DFT results

formula; system; functional; remark; result
SnO2 (space group P42/mnm) with 1.04% of the O atoms replaced by Cl (5.7×10²⁰ cm⁻³); periodic array of neutral dopants, at the undoped r2SCAN lattice, site symmetry mm2; r2SCAN; "not checked against measurements; another form is close in energy, and other methods may prefer it"; "average bond length around Cl 2.385 Å; d_min(Cl–NN) 2.346 Å; longest first-neighbour distance around the chlorine atom 2.405 Å; displacement of the Cl atom from its ideal lattice site 0.08 Å; average bond length of the replaced host atom before doping 2.064 Å; mean Δa/a0 (free cell) 0.364 %"
hexagonal 2H-WS2 (P63/mmc) with S sites 1.56% occupied by Cl (5.7×10²⁰ dopants/cm³); bulk layered crystal, periodic array of neutral dopants, at the undoped r2SCAN+rVV10 lattice, site symmetry 3m; r2SCAN+rVV10; not checked against measurements; "average bond length around Cl 2.509 Å; displacement of the Cl atom from its ideal lattice site 0.11 Å; average bond length of the replaced host atom before doping 2.409 Å"
2H-phase MoSe2 (P63/mmc) with 6.25% substitution of Cl for Se (dopant density 2.0×10²¹ cm⁻³); bulk layered crystal, periodic array of neutral dopants, at the undoped r2SCAN+rVV10 lattice, site symmetry 3m; r2SCAN+rVV10; not checked against measurements; "average bond length around Cl 2.529 Å; displacement of the Cl atom from its ideal lattice site 0.03 Å; average bond length of the replaced host atom before doping 2.530 Å"